First-principles data

compound & symmetry & system & measured & theory & remark & ΔHf [eV atom⁻¹] \\
\hline
La2Cr7Ni & I4_1md, tetragonal & - & - & PBE & - & 0.4 \\
CsSb2Se6 & Fd-3m, cubic & - & - & PBE & - & -0.2 \\
GePbC2 & R3m, rhombohedral & - & - & MS2 & doubtful: it includes the strain energy of another functional's geometry & 1.0 \\
Mn2Cu7P3 & P-3c1, trigonal & - & - & PBE & - & 0.0 \\
InSb3Se3Te3 & Cm, monoclinic & - & - & optB88-vdW & - & -0.2 \\
Sc3InAl2N6 & C2, monoclinic & - & - & PET-MAD-S 1.6 (machine-learned potential) & - & -1.5 \\
Nb3ReS8 & R3m, rhombohedral & - & - & MACE-MPA-0 (machine-learned potential) & doubtful: it includes the strain energy of another functional's geometry & -0.9 \\
BaMgCd2O4 & P4/mmm, tetragonal & - & - & PBE & - & -1.4 \\
Ag2PdCoF7 & Imma, orthorhombic & - & - & PBE+U & - & -1.7 \\
monoclinic HfO2 & P2_1/c, monoclinic & - & formation enthalpy -1144.7 kJ/mol (monoclinic, 298 K) & SCAN & doubtful: it includes the strain energy of another functional's geometry & -3.9 \\
Zn2AsI & P3m1 & - & - & LDA & doubtful: it includes the strain energy of another functional's geometry & -0.2 \\
CaPbHf2O6 & P4mm, tetragonal & - & - & PBE & doubtful: it includes the strain energy of another functional's geometry & -2.9 \\
HfSnS4 & I2_12_12_1, orthorhombic & - & - & r²SCAN & - & -1.0 \\
CoPd3Cu2Sn6 & P-3m1, trigonal & - & - & r²SCAN & doubtful: it includes the strain energy of another functional's geometry & -0.2 \\
NiAl5 & C2/m & - & - & MACE-MPA-0 (machine-learned potential) & - & -0.1 \\
RuCoNi & I4mm, tetragonal & - & - & r²SCAN & doubtful: it includes the strain energy of another functional's geometry & 0.2 \\
LaHfN2 & P4/mmm, tetragonal & - & - & PBEsol & - & -1.4 \\
Sc5Al2N7 & R-3m, rhombohedral & - & - & MACE-MPA-0 (machine-learned potential) & - & -1.7 \\
SnGeBi2Te5 & P1, triclinic & P1 ordering, 44% unlike pairs & - & PET-OMAD-S (machine-learned potential) & - & -0.2 \\
SiGe2 & P3m1, trigonal & - & - & PBEsol & - & 0.0 \\
zinc-blende MgO & - & - & MgO (periclase): formation enthalpy -143.81 kcal/mol, or -3.1181 eV/atom (single crystal, 298.15 K, macrocrystal) & rVV10 & - & -2.8 \\
TaNbN2 & P3m1, trigonal & - & - & PBEsol & - & -1.3 \\
Li3Ag3SbAs & P3m1, trigonal & - & - & r²SCAN & doubtful: it includes the strain energy of another functional's geometry & -0.4 \\
Pb4CGe3 & Amm2, orthorhombic & - & - & PBEsol & - & 0.7 \\